Simulation summary

Task: estimate the r²SCAN+rVV10 result for CeCu3Cl8 (space group C2/m).
Answer: atomic volume 22.9 Å^3/atom